Computed values

trigonal Al₃Pt₂(112̄0) slab in P3̄m1, No. 164, slab thickness = 6.3 Å / HSE06 / work function 4.76 eV